crystal, symmetry, system, functional, remark, result
Au-Cu-Sn compound Au₂Cu₂Sn, P4/mbm, "(100) surface plane, slab thickness = 3.5 Å", SG4, -, calculated band gap 0.0 eV
Ba2F5, Ibam, "Se substituting for F (site 2 of 3), 1 in 20", vdW-DF, "doubtful: the average over energy may be far from the value at the Fermi level itself, and can even change the other way", density of states within about 0.4 eV of the Fermi level 0.101 states/eV per atom
CdS, Pmmn, "(010) surface, 6.4 Å film", HSE06+BSE, -, binding energy of the lowest direct exciton 0.818 eV; energy of the lowest bright exciton 1.841 eV
Mo-Co compound MoCo₅, P6̄2m, "(101̄0) surface plane, slab thickness = 3.8 Å", PBEsol, -, work function 4.7 eV
Pd5Se, C2/m, "(010) surface, 8.7 Å film", HSE06, -, work function 5.0 eV
scandium indium nitride (Sc₅In₃N₈), Fmm2, "neutral Sc vacancy defect (VSc) (site 4 of 4), 32-atom simulation cell, with respect to the elemental phases", LDA, doubtful: it includes the strain energy of another functional's geometry, defect formation energy 9.5 eV
zirconium rhodium arsenide (ZrRhAs), F4̄3m, "neutral As antisite on the Rh site (AsRh), 24-atom simulation cell, with respect to the elemental phases", PET-OMat-S (machine-learned potential), -, defect formation energy 3.9 eV
Ti2Pt, I4/mmm, "Co substituting for Pt, 1 in 9", HSEsol, -, density of states within about 0.4 eV of the Fermi level 0.453 states/eV per atom